CsCu3Se2 (space group R-3m) was studied in r2SCAN, where its heat of formation equals -0.51 eV/atom.

Within PBE, distrontium germanide (space group Fm-3m) is found to have a heat of formation of -0.52 eV/atom.